Computed values

1. Th$_3$Si$_3$CH$_2$ [No. 189]: the learned potential PET-MAD, at its own relaxed structure and not DFT's V$_0$ (MLIP-relaxed structure) 18.24 Å³/atom, MLIP formation energy (MLIP-relaxed structures) -0.425 eV atom⁻¹, MLIP energy above competing phases (MLIP-relaxed structures) 267 meV/atom
2. Hg$_5$Cd$_3$Se$_4$ [No. 156]: the learned potential PET-MAD, at its own relaxed structure and not DFT's V$_0$ (MLIP-relaxed structure) 28.85 Å³/atom, MLIP formation energy (MLIP-relaxed structures) -0.378 eV atom⁻¹, MLIP energy above competing phases (MLIP-relaxed structures) 48 meV/atom
3. ZrC$_2$N$_4$ [No. 10]: the learned potential PET-MAD, at its own relaxed structure and not DFT's V$_0$ (MLIP-relaxed structure) 17.44 Å³/atom, MLIP formation energy (MLIP-relaxed structures) -0.523 eV atom⁻¹, MLIP energy above competing phases (MLIP-relaxed structures) 91 meV/atom